Hg3AsClI2 [Pm] was studied in GGA-PBEsol (remark: doubtful: the gap is so narrow that the bands may be inverted), where its CBM effective mass equals 0.05 m₀.
La2Sc2InN5 [R3m] was studied in GGA-PBEsol, where its CBM effective mass equals 0.45 m₀.
monoclinic AlGa₅Te₆ [Cm] was studied in rVV10, where its CBM effective mass equals 0.10 m₀.
tetragonal LaSb₂O₄I [P4/mmm] was studied in HLE17, where its CBM effective mass equals 0.26 m₀.
Within HSE03, LuTaS4 [P2/c] is found to have a CBM effective mass of 1.13 m₀.
Within mTASK, orthorhombic strontium metaniobate (SrNb₂O₆) [Pbam] is found to have a CBM effective mass of 0.75 m₀.
Within HSE, NaBTiO4 [I-4] is found to have a CBM effective mass of 3.25 m₀.
monoclinic ordered Sc₀.₂₅In₀.₂₅Al₀.₅N [Cm] was studied in HSE12s, where its CBM effective mass equals 0.57 m₀.
Within GGA-PBEsol, orthorhombic In₃Ga₂AlN₆ [Pmm2] is found to have a CBM effective mass of 0.08 m₀.
Within HSE, trigonal CaCu₂Se₂ [P3̄m1] is found to have a CBM effective mass of 0.16 m₀.
tetragonal BaAg₂Br₈ [I422] was studied in r²SCAN (remark: doubtful: it relaxed to a cell whose proportions differ from the given one's by over 8%), where its CBM effective mass equals 0.68 m₀.
rhombohedral LiAu₂BiCl₆ [R3̄] was studied in r²SCAN, where its CBM effective mass equals 0.60 m₀.